DFT results

Within TASK, AgFr₃K₂PSb (R3m, No. 160) is found to have an electron effective mass of 0.26 m_0. Ni2Nb4S8TeSe3 (P1) was studied in PET-OMat-S (machine-learned potential) (remark: doubtful: it includes the strain energy of another functional's geometry), where its NiNb₂S₄Se₂–NiNb₂S₄Te₂ mixing energy (C2/m endmembers as reference) equals 0.882 meV atom⁻¹. Within DFT-PBEsol, the (112̄0) surface plane of Br₆GeScTl (P312, No. 149) (14.0 Å thick film) is found to have a valence band maximum below the vacuum level of 6.37 eV. A nanosheet of Se₆Sn₂V (P3̄1m, No. 162) (2-layer-thick film) was studied in r2SCAN+rVV10, where its work function equals 5.88 eV. Within WC, Ni₅Sc₄Zr (P4/mmm, No. 123) is found to have a calculated band gap E_g of 0.00 eV. The (0 0 1) surface plane of Al₃Ga₂Zr (C2/c, No. 15) (11.7 Å thick film) was studied in DFT-r2SCAN, where its nearest-neighbor distance averaged over all atoms equals 2.648 Å, its separation of the film's two opposite outermost atomic planes equals 10.21 Å and its shortest nearest-neighbor distance equals 2.542 Å. Within DFT-PBEsol, MgPdRhSc (F4̄3m, No. 216) is found to have a DOS within ~0.2 eV of E_F of 0.504 states/eV per atom, a Fermi velocity averaged over the Fermi surface of 4.080 10⁵ m/s, a shear modulus (VRH average) of 38.68 GPa, a polycrystalline Young's modulus (Hill) of 105.5 GPa, a second-order elastic constant C11 of 153.7 GPa and a second-order elastic constant C12 of 116.5 GPa. The point defect Al_Ga in Ga₂In₃N₅ (I4̄m2, No. 119) (substituted fraction x = 1/10) was studied in DFT-PBEsol, where its substitutional energy equals -1.65 eV.